Simulation summary

| crystal | case | method | remark | result |
|---|---|---|---|---|
| bare (-111) surface of monoclinic HfO2 | N atom (bonded to 2 N, and to Hf of the surface) of intact adsorbed benzotriazole, adsorbed at a surface density of 0.76 × 10¹⁴ per cm² | r²SCAN ΔSCF on r²SCAN+rVV10 geometries | not checked against measurements; at best metastable, as a reacted form is lower; less sure, as electrons probably drifted into a level that the hole pulls down | core-level N 1s binding-energy shift (relative to N bonded to 2 N in gaseous benzotriazole) 0.90 eV; final-state (screening) part of the N 1s shift (relative to N bonded to 2 N in gaseous benzotriazole) -1.48 eV |
| gaseous CFCl2I | name: dichlorofluoroiodomethane | binary-encounter-Bethe (BEB) theory on G0W0 levels//ωB97X-D3(BJ) | not checked against measurements | k_ion (Maxwellian electrons, kBT = 2 eV) 3.7e-16 m³/s; k_ion (Maxwellian electrons, kBT = 3 eV) 3.1e-15 m³/s; k_ion (Maxwellian electrons, kBT = 5 eV) 2e-14 m³/s; k_ion (Maxwellian electrons, kBT = 10 eV) 1e-13 m³/s |
| *AlCl3 → *AlCl2 + *Cl on the Al/Ru-terminated RuAl(110) facet | - | r²SCAN+rVV10//rev-vdW-DF2 | the same calculation in rev-vdW-DF2 missed its lab check; it probably has a faster way to split; the slab's lower magnetic state isn't used | activation barrier relative to the adsorbed reactant 0.11 eV; transition-state energy relative to the gas-phase reactant -2.49 eV |
| ferroelectric o-phase (Pca21) Hf0.5Zr0.5O2 (001) layer between two grounded Ti-terminated TiN (111) contacts | 8 cation planes thick, ordered alloy, rock-salt TiN strained to fit the film, abrupt single-domain model, polarization counted from cubic fluorite, polarized from bottom to top, with one O vacancy between cation planes 2 and 3 from the bottom, on a site that is fourfold in the bulk, one per 79 Å², neutral cell | PBEsol on r²SCAN+rVV10 geometries | not checked against measurements; the film became distorted at an interface | uncorrected vacancy formation energy referenced to O2 at 0 K 6.09 eV |
| polar orthorhombic (Pca21) HfO2 with La on 6.25% of the cation sites and compensating vacancies on 1.56% of the O sites | (001) film at -2% biaxial strain, one quasi-random Hf30La2O63 cell, uniform polarization reversal through the tetragonal structure | r²SCAN+rVV10 | the tetragonal structure is distorted | mean anion travel with respect to the cation sublattice 0.545 angstrom; average dynamical charge per anion along the switching path -2.02 e |
| 4H-SiC | gallium–oxygen defect pair (Ga_Si–O_C), 4H polytype, charge 0, spin 1/2, on the hexagonal site of Si and the quasi-cubic site of C, about C1 symmetry, nucleus: C with 4 Si at 1.88 to 1.89 Å, 4.6 Å from the atom with the most spin | r²SCAN on HSE06 geometries | in a test radical the isotropic part was over 25% off the all-electron value | ¹³C Fermi contact term a 30.2 MHz; ¹³C anisotropic hyperfine parameter b (A∥ = a + 2b) 1.12 MHz |
| TiF4 on Al3Ti(110) with Al termination and an F precoverage of 15.0 per nm² | supercell area of 1.4 nm² | RPBE//rev-vdW-DF2 | the same calculation in rev-vdW-DF2 missed its lab check on clean surfaces; the surface itself rearranges; an adsorbed state may be short-lived; the layer has a lower arrangement that the search missed; may include a further rebuilding of the surface | energy of adsorption (negative = exothermic) 0.18 eV |
| fluorinated (-111)-oriented slab of monoclinic HfO2 with 18.3 × 10¹⁴ fluorine atoms per cm² | reaction Hf* + 4 F* + H2O(g) → Hf vacancy + HfF3(OH)(g) + HF(g) at a top Hf atom (originally bonded to 6 F; already out on the surface, 6.3 Å from its lattice site), rebuilt surface, 1.31 nm² simulation cell | HSE06-D3(BJ)//r²SCAN+rVV10 | r2SCAN+rVV10 missed its lab check on which materials etch; the surface has many rebuilt forms, and lower ones may exist; the surface is metastable, as it has a lower form | energy of the overall reaction per atom removed 2.91 eV |